First-principles data

r²SCAN+SOC gives In₂AuAgNb₂ in Amm2 a N(E) within ~0.4 eV of EF of 0.819 states/eV per atom. PET-MAD-S 1.6 (machine-learned potential) predicts that K substituting for Sr in BaSr4Ca4 in I4/mmm (1 in 12) has a substitution energy E_sub of 0.46 eV.